{"formula": "BaCu2O2", "sg": "P-3m1", "xc": "r²SCAN", "density [g/cm^3]": 4.26, "energy above the convex hull of competing phases [meV per atom]": 174, "crystal binding energy relative to isolated atoms [eV/atom]": 4.42}
{"formula": "orthorhombic Cu2N2IBr", "sg": "Pmn21", "xc": "r²SCAN", "remark": "the crystal is unstable", "energy released on O2 uptake [eV per molecule]": 3.09}
{"formula": "CsCa(OH)3", "sg": "P1", "xc": "r2SCAN+rVV10", "formation enthalpy [eV/atom]": -1.82}
{"formula": "OsSbP", "sg": "Pmn21", "xc": "r²SCAN", "formation enthalpy [eV/atom]": -0.27}
{"formula": "Fr2LiCeF6", "sg": "Fm-3m", "xc": "r2SCAN+U", "computed direct band gap [eV]": 2.36}
{"formula": "orthorhombic CuTaS3", "sg": "Cmcm", "xc": "rev-vdW-DF2", "net spin moment [μ_B/atom]": 0.00}
{"formula": "rhombohedral Zr2VW3", "sg": "R-3m", "xc": "PBE", "net spin moment [μ_B/atom]": 0.00}
{"formula": "monoclinic NiBi2", "sg": "C2/m", "xc": "r2SCAN+rVV10", "net spin moment [μ_B/atom]": 0.00}
{"formula": "orthorhombic CrOF", "sg": "Pmmn", "xc": "r2SCAN+rVV10", "net spin moment [μ_B/atom]": 0.00}
{"formula": "monoclinic K5Ni2O6", "sg": "Cm", "xc": "r²SCAN", "density [g/cm^3]": 2.51, "energy above the convex hull of competing phases [meV per atom]": 81, "crystal binding energy relative to isolated atoms [eV/atom]": 3.61}
{"formula": "orthorhombic ScCoSn", "sg": "Imm2", "xc": "r²SCAN", "average volume per atom [Å^3/atom]": 19.0}
{"formula": "BiAu2InO4", "sg": "C2/c", "xc": "r2SCAN+rVV10", "net spin moment [μ_B/atom]": 0.00}
{"formula": "Li5Ga", "sg": "P-3m1", "xc": "PBE", "average volume per atom [Å^3/atom]": 16.9}
{"formula": "Li6OF4", "sg": "R-3m", "xc": "r2SCAN+rVV10", "formation enthalpy [eV/atom]": -2.84}
{"formula": "rhombohedral CuTaMoO6", "sg": "R3", "xc": "r²SCAN", "average volume per atom [Å^3/atom]": 11.9}
{"formula": "orthorhombic Yb2(BO3)F", "sg": "Amm2", "xc": "r²SCAN", "density [g/cm^3]": 7.75, "energy above the convex hull of competing phases [meV per atom]": 112, "crystal binding energy relative to isolated atoms [eV/atom]": 5.96, "total DOS at the Fermi energy [per eV per atom]": 0.40}